Calculated properties

the reaction Al(Me-amd)(C2H5)2* → Al(Me-amd)(C2H5)* + C2H5* on Al-terminated RuAl(100), Me-amd: N,N'-dimethylacetamidinate by r²SCAN+rVV10//rev-vdW-DF2 (remark: the same calculation in rev-vdW-DF2 missed its lab check) => intrinsic activation energy of the surface step, from the adsorbed reactant 1.05 eV, transition-state energy relative to the gas-phase reactant -1.05 eV
gaseous HfHCl2⁻, singlet, anion of: dichlorohydridohafnium by ωB97X-D3(BJ) => zero-point vibrational energy (ZPVE) 0.128 eV
bare W(110) surface, reaction Mo(cht)(CO)3 → C10H7MoO3* + H* (by C-H scission; Mo(cht)(CO)3 = tricarbonyl(cycloheptatriene)molybdenum) at a full inhibitor layer of 3-hexyne (bound by hexyne → C6H9* + ½ H2; 3.4 per nm²), lateral cell area: 1.48 nm² by optB88-vdW//r²SCAN+rVV10 (remark: not checked against measurements) => ΔE, separated reactants → adsorbed products 2.02 eV
CH$_{3}$CHC* on Ru(0001) by rev-vdW-DF2 => d$_{min}$(C–Ru), adsorbate C to surface Ru 2.01 Å, longest C–C bond in the adsorbed species 1.51 Å, r(C–H) within the adsorbate 1.10 Å
GaP (F-43m), Mg on Ga's site at the intrinsic stacking fault on (111), charge -1, relative to its site in the bulk on the polar fault's lower-energy side by r²SCAN (VASP) (remark: not checked against measurements; uncertain by about 0.005 eV from the potential step across the fault) => site energy ΔE in a hexagonal (h) stacking environment, 0.4 Å from the centre of the planar defect towards the cation-terminated face -0.051 eV, segregation energy E$_{seg}$ (negative if favourable) in locally hexagonal stacking, 2.8 Å from the fault centre on the anion-face side -0.025 eV, E$_{seg}$ (cubic stacking, 3.6 Å from the fault midplane toward the cation face) -0.022 eV, segregation energy E$_{seg}$ (negative if favorable) in locally cubic stacking, 5.9 Å from the fault center on the anion-face side 0.005 eV, E$_{seg}$ (cubic stacking, 9.9 Å from the fault midplane toward the cation face) -0.001 eV
SiO$_{2}$/Si$_{3}$N$_{4}$ interface, O vacancy (charge 0; 1.4 Å into the amorphous SiO2 from the interface; nearest its centre are N at 0.1 Å, Si at 1.6 Å and Si at 1.7 Å) in a stack by PBEsol on HSE06 geometries (remark: atoms' shifts narrowly missed their lab check; one small model of the interface; atoms move off their sites) => defect-induced N 1s core-level binding-energy shift without final-state effects, for an individual atom 0.1 Å from the defect centre -1.10 eV, defect-induced Si 2p core-level binding-energy shift without final-state effects, for an individual atom 1.6 Å from the defect centre -0.82 eV, defect-induced Si 2p core-level binding-energy shift without final-state effects, for an individual atom 1.7 Å from the defect centre -0.36 eV, initial-state O 1s core-level shift (CLS) in binding energy due to the defect for a single atom at 2.7 Å from its centre (lower in value of 2 inequivalent sites there) -0.31 eV, defect-induced initial-state O 1s binding-energy shift for one atom 2.7 Å from the defect center (higher-valued of 2 site types at that distance) 2.28 eV, defect-induced N 1s core-level binding-energy shift without final-state effects, for an individual atom 2.7 Å from the defect centre -0.26 eV
amorphous-phase In$_{2}$O$_{3}$, In atom (bonded to 5 O; to 6 O without the defect; 3.74 Å from the defect) at interstitial H (charge -1; as a hydroxyl; nearest metals In at 2.6 Å, In at 2.7 Å, In at 2.7 Å, In at 2.8 Å and In at 2.9 Å) by HSE06 on r²SCAN geometries (remark: such values missed their lab check, which had only other elements; a learned potential made the glass; it may ionize in a larger cell; metals trap two of the electrons, and in HSE06 such forms are almost never as stable as charge +1) => quadrupole coupling constant C_Q of ¹¹⁵In 271 MHz
GaEt3 adsorbed on amorphous Si3N4 with 4.3 NH2 and 4.3 NH per nm², molecular adsorbate, areal density 0.86 nm⁻² by r²SCAN+rVV10 (remark: not checked against measurements; one small patch, and a learned potential made the glass; the surface is metastable, as it has a lower form) => adsorption energy E$_{ads}$ (negative = exothermic) -1.36 eV
Si–O bond cleavage in Si(OSiH$_{3}$)$_{2}$F-OSiH$_{3}$ (a cluster model of SiO$_{2}$) by HF$_{2}$⁻ in aqueous solution, explicit solvation by 3 further H2O, 1 mol dm⁻³ etchant, by an associative mechanism by PBE0-D3(BJ)/SMD//B3LYP-D4 (remark: this method missed its lab check) => relative Gibbs energy of the pre-reactive complex (25 °C, separated reactants as zero) 28.6 kJ mol⁻¹, Gibbs free energy of the first transition state (Si-F bond formation) relative to the separated reactants at 25 °C 47.3 kJ mol⁻¹, relative Gibbs energy of intermediate 1 (adduct, 25 °C, separated reactants = 0) 22.8 kJ mol⁻¹, TS2 free energy at 25 °C referenced to infinitely separated reactants (Si-F bond forming, 3 H transfers) 60.7 kJ mol⁻¹, Gibbs free energy of the second intermediate (adduct) relative to the separated reactants at 25 °C 33.9 kJ mol⁻¹, ΔG‡ for Si-O bond cleavage via TS3 measured from the separated reactants at 25 °C 39.3 kJ mol⁻¹
HfCl$_{4}$ adsorption complex on hydroxylated α-Al$_{2}$O$_{3}$(0001) (5.1 terminal OH/nm², 5.1 bridging OH/nm²), molecular adsorbate, areal density 0.73 nm⁻² by r²SCAN+rVV10 (remark: a bond of the surface opens) => q$_{ads}$ (Bader, net) -0.07 e, vacuum level shift upon adsorption 0.11 eV
the gas-phase ion-pair formation e⁻ + SbH2 → SbH⁺ + H⁻ + e⁻ by r²SCAN-D4//ωB97X-D3(BJ) (remark: not checked against measurements) => thermodynamic threshold (T = 0 K) 10.76 eV
a-HfO$_{2}$ slab with 6.7 surface OH per nm², tricarbonyl(trimethylenemethane)ruthenium adsorbed on a full inhibitor layer of (dimethylamino)trimethylsilane (bound by SiMe3(NMe2) + H* → SiC3H9* + C2H7N; 2.5 per nm²), less one molecule per cell,, lateral cell area: 1.19 nm² by transition-state theory on ωB97M-V//r²SCAN+rVV10 (remark: not checked against measurements; one patch of a glass that a learned potential made; with estimated vibrations) => Arrhenius parameter E$_{a}$ of molecular desorption at 250 °C 0.74 eV, log10 of the molecular desorption rate constant in s⁻¹ at 150 °C 8.8, log10 of the molecular desorption rate constant in s⁻¹ at 250 °C 10.5, log10 of the molecular desorption rate constant in s⁻¹ at 350 °C 11.6
gaseous AsO2Br⁺, doublet, cation of: bromodioxoarsenic by ωB97X-D3(BJ) => shortest central atom–ligand distance d(As–O) 1.576 Å, center-to-ligand d$_{max}$(As–O) 1.721 Å, internuclear separation R(As–Br) 2.180 Å, smallest ∠(Br–As–O) 105 deg, maximum Br–As–O valence angle 132 deg, ∠O–As–O 123 deg
gaseous RuF3Cl, name: chlorotrifluororuthenium by B2GP-PLYP-D3(BJ)//ωB97X-D3(BJ) (remark: not checked against measurements) => negative-ion vertical detachment energy 4.61 eV
second intermediate in the aqueous cleavage of the Si-Ge bond of Si(OSiH3)(GeH3)2-GeH3 (a cluster model of SiGe under its native oxide) by OH⁻, 3 further explicit waters, etchant at 1 mol/L, associative path; at this point: with the bond broken and a new group on the center by ωB97M-V/SMD//B3LYP-D4 => q$_{IAO}$(central Si) 1.12 e, leaving-germanium IAO charge -0.42 e
Ta(CH$_{3}$)$_{2}$(ads) → Ta(CH$_{2}$)(CH$_{3}$)(ads) + H(ads) on Si-terminated TaSi$_{2}$(10$\bar{1}$2) by harmonic transition-state theory on rev-vdW-DF2 (remark: this method missed its lab check on barriers; the barrier may be too low, as DFT didn't follow the whole path) => log₁₀ of the forward rate constant k$_{f}$ (s⁻¹) at 200 °C 6.1, log₁₀ of the forward rate constant k$_{f}$ (s⁻¹) at 300 °C 7.4, log₁₀ of the forward rate constant k$_{f}$ (s⁻¹) at 400 °C 8.2, log10(k$_{rev}$/s⁻¹) at 300 °C, per site at unit coverages 3.4